Crystal	Symmetry	Method	Result
C₁₄H₂₆CoO₂₀S₂	P1̄	r2SCAN+U+rVV10	other spins edge below the valence band top 0.00 eV; other spins edge above the conduction band bottom 0.00 eV
CsLiAc₂O₄ (cesium lithium actinium oxide)	Cmcm	r2SCAN shifted to the HSE06 gap	onset of direct absorption at 1 per μm 4.88 eV; computed onset above band gap 0.49 eV; onset of direct absorption at 10 per μm 5.52 eV; direct absorption at 589 nm 0.00 per μm; efficiency of an ideal solar cell 0.5 μm thick by direct absorption 0.0 %
Na3Tl3CrBr8	C2/m	r2SCAN+U+rVV10 shifted to the HSE06 gap	onset of direct absorption at 1 per μm 2.91 eV; computed onset above band gap 0.10 eV; onset of direct absorption at 10 per μm 5.56 eV; direct absorption at 589 nm 0.00 per μm; efficiency of an ideal solar cell 0.5 μm thick by direct absorption 2.3 %
CdZnSi₂As₄	I4̄	r²SCAN	field gradient Vzz (As) -13.9 ×10²¹ V/m²; field gradient's asymmetry (As) 0.81; quadrupole coupling size (As) 104 MHz; highest NQR line (As) 57.5 MHz
Fe-Rh-Ir compound FeRh₂Ir₅	I4/mmm	r²SCAN	states at the Fermi level 0.87 per eV per atom
La-Rh-Sn compound LaRh₃Sn₂	P6/mmm	r²SCAN	field gradient Vzz (La) 7.59 ×10²¹ V/m²; field gradient's asymmetry (La) 0.00; quadrupole coupling size (La) 37.8 MHz; highest NQR line (La) 8.10 MHz; field gradient Vzz (Rh) 2.80 ×10²¹ V/m²; field gradient's asymmetry (Rh) 0.07
Ce-Co-Ga compound CeCo₉Ga₄	I4/mcm	r²SCAN	mean Bader charge (Ce) 1.59 e; mean Bader charge (Co) -0.19 e; mean Bader charge (Ga) 0.02 e
MgMoPt6	P4/mmm	r²SCAN	elastic constant (C11) 343 GPa; elastic constant (C12) 191 GPa; elastic constant (C13) 188 GPa; elastic constant (C33) 332 GPa; elastic constant (C44) 124 GPa; elastic constant (C66) 133 GPa